Calculated properties

WZ gallium(III) arsenide(10-10) surface, 14.0-Å-thick slab by SevenNet-0 (machine-learned potential) → surface energy per unit area 0.5 J m-2; vs observed: GaAs (zinc-blende, F-43m): surface energy = 0.86 J/m² ((110) face)
β-silicon nitride (P6₃/m), neutral N vacancy (site 1 of 2), 42-atom cell, N-rich growth conditions by GGA-PBEsol → defect formation enthalpy ΔHf 5.8 eV
F₃H₃Sc₂ (R32), substitutional Cl on the F site, 1 out of 12 by GGA-PBE → energy of substitution 2.8 eV
GeS₆SnZn₂ (R3) by GGA-PBE (remark: doubtful: the gap is so narrow that the bands may be crossed or inverted) → calculated energy gap 0.1 eV
AlCuNiRu (F-43m), substitutional Pd on the Ni site, 1 out of 8 by GGA-PBE → unit-cell edge length a 5.907 Å, mean dopant-site bond length (CN = 8) 2.634 Å, relative change in volume per atom 1.292 %
NbSi₄Ti₃ (Pmmm) by GGA-PBEsol → density of states N(E) averaged over approximately EF ± 0.4 eV 0.581 states/eV per atom
LuO₈Si₂Ta (I-4), neutral Si vacancy (site 1 of 2), 24-atom simulation cell by RPBE → calculated widest band gap in the vicinity of the Fermi level 2.908 eV, calculated highest occupied to lowest unoccupied eigenvalue gap 0.708 eV
Mn2FeSn (Ama2), (100) surface, 4.2 Å film by RPBE → electron work function 4.1 eV